DFT results

Calculations on a single Ir adatom at an A step (with a square microfacet), with Ge in every second site of its edge, of Ir(111) with r²SCAN+rVV10 (remark: this method missed its lab check on barriers; the adatom is metastable, as it's lower once it enters or rearranges the surface; it may sink or react before it hops; the added element's arrangement is assumed) yield an E_a for hopping on the upper terrace of 0.299 eV, a migration barrier along the step bottom, by hopping of 1.098 eV, a barrier for adatom descent by rolling over the step edge, from the upper-edge site of 0.073 eV, an ESB for a descending hop (descent transition state relative to terrace transition state) of -0.290 eV, an activation energy for step descent via the exchange mechanism, starting at the upper edge of 0.073 eV and an Ehrlich-Schwoebel (ES) barrier, exchange mechanism, as descent saddle minus terrace saddle of -0.290 eV. With GGA-PBEsol, we obtain for an isolated Ir adatom at the A-type step (square microfacet) of Rh(111) (remark: the same calculation in r2SCAN+rVV10 missed its lab check on barriers; the adatom is metastable, as it's lower once it enters or rearranges the surface) an E_a for hopping on the upper terrace of 0.258 eV, a migration barrier along the step bottom, by hopping of 0.953 eV, a barrier for adatom descent by rolling over the step edge, from the upper-edge site of 0.774 eV, an ESB for a descending hop (descent transition state relative to terrace transition state) of 0.422 eV, an activation energy for step descent via the exchange mechanism, starting at the upper edge of 0.204 eV and an Ehrlich-Schwoebel (ES) barrier, exchange mechanism, as descent saddle minus terrace saddle of -0.148 eV. Calculations on stepped Cu(100) with a single Cu adatom and a close-packed step having Ti at every second edge position with GGA-PBEsol (remark: the same calculation in r2SCAN+rVV10 missed its lab check on barriers; the added element's arrangement is assumed) yield an E_a for hopping on the upper terrace of 0.673 eV, a migration barrier along the step bottom, by hopping of 0.430 eV, a barrier for adatom descent by rolling over the step edge, from the upper-edge site of 0.771 eV, an ESB for a descending hop (descent transition state relative to terrace transition state) of -0.005 eV, an activation energy for step descent via the exchange mechanism, starting at the upper edge of 0.315 eV and an Ehrlich-Schwoebel (ES) barrier, exchange mechanism, as descent saddle minus terrace saddle of -0.460 eV. With r²SCAN+rVV10, we obtain for a single Ru adatom at a B-type step on Ru(0001) (remark: this method missed its lab check on barriers; the program warned about an electronic state; functionals disagree on its spin; the slab's magnetism may be an artefact) an E_a for hopping on the upper terrace of 0.502 eV, a migration barrier along the step bottom, by hopping of 0.653 eV, a barrier for adatom descent by rolling over the step edge, from the upper-edge site of 0.601 eV, an ESB for a descending hop (descent transition state relative to terrace transition state) of 0.336 eV, an activation energy for step descent via the exchange mechanism, starting at the upper edge of 0.504 eV and an Ehrlich-Schwoebel (ES) barrier, exchange mechanism, as descent saddle minus terrace saddle of 0.240 eV. With r²SCAN+rVV10, we obtain for Cu/Co(0001) (single adatom, B step, triangular microfacet) (remark: this method missed its lab check on barriers) an E_a for hopping on the upper terrace of 0.053 eV, a migration barrier along the step bottom, by hopping of 0.247 eV, a barrier for adatom descent by rolling over the step edge, from the upper-edge site of 0.514 eV, an ESB for a descending hop (descent transition state relative to terrace transition state) of 0.483 eV, an activation energy for step descent via the exchange mechanism, starting at the upper edge of 0.131 eV and an Ehrlich-Schwoebel (ES) barrier, exchange mechanism, as descent saddle minus terrace saddle of 0.101 eV.